GGA-PBE gives a (0 1 0) slab of Ga3AlSb4 (Cm) (film thickness 10.8 Å) (remark: doubtful: it includes the strain energy of another functional's geometry) a γ_surf of 0.47 J m-2.
PBE+D3(BJ) gives a sheet of PbCdTe2 (R3m) (2 layers) a cleavage energy Ecl of 0.35 J m-2.
GGA-PBEsol gives the (110) surface of rock-salt HfC (Fm-3m) (13.0 Å film) a γ_surf of 3.93 J m-2. In experiments on HfC (phase not stated), the mean surface energy is 1.825 J/m² (1773 K, multiphase equilibrium).
GGA-PBEsol gives a (001) film of MgO (about 10 Å thick, with Cu for the outermost Mg) a near-Fermi-level density of states (DOS, window half-width ≈ 0.2 eV) of 0.491 states/eV per atom.
GGA-PBE predicts that a (11-20) slab of Ga3SbAs2 (P3m1) (film thickness 6.3 Å) has an ionization potential (IP) of 4.87 eV.
PET-OMat-S (machine-learned potential) gives Te(Se)^{0} (next to 3 Mo) in MoTiSe2Te2 (P3m1) (vs. pure elements, 24 atoms/cell) (remark: doubtful: it includes the strain energy of another functional's geometry) an energy of formation of 0.49 eV.
LAK gives WMoAl10 (P312) a near-Fermi-level density of states (DOS, window half-width ≈ 0.4 eV) of 0.176 states/eV per atom.
DFT-LDA predicts that a neutral As vacancy (next to 2 Ga and 2 In) in InGa2As3 (Cm) (30-atom cell, from the pure elements) has an energy of formation of 2.44 eV.
GGA-PBE gives Co4N (Pm-3m) an average volume per atom of 10.3 Å3/atom.
PET-OMat-S (machine-learned potential) gives In4GaP5 (R3m) a B0 of 60 GPa.
GGA-PBE gives a (0 0 1) slab of MoPt2 (Immm) (film thickness 16.7 Å) an electron work function of 5.40 eV.
RPBE predicts that Bi(W) in NbWSe3Te (P3m1) (1 in every 4 substituted) (remark: doubtful: the average over energy may be far from the value at the Fermi level itself, and can even change the other way) has a near-Fermi-level density of states (DOS, window half-width ≈ 0.4 eV) of 0.551 states/eV per atom.
TPSS gives AlB2-type yttrium diboride a near-Fermi-level density of states (DOS, window half-width ≈ 0.4 eV) of 0.332 states/eV per atom.
BLYP gives a (0 0 1) slab of beta-iron monoboride (Pnma) (film thickness 6.0 Å) a near-Fermi-level density of states (DOS, window half-width ≈ 0.2 eV) of 0.631 states/eV per atom, a degree of spin polarisation around EF of -35.98 % and a maximum local spin moment of 2.109 Bohr magnetons.
PET-OMAD-S (machine-learned potential) gives Y2AlInN4 (Pmm2) a highest phonon frequency at q = 0 for the cell used in the calculation of 619.1 1/cm.
GGA-PBE gives a two-dimensional (2D) nanosheet of BeZnSi2C2S2 a calculated bandgap energy of 0.00 eV.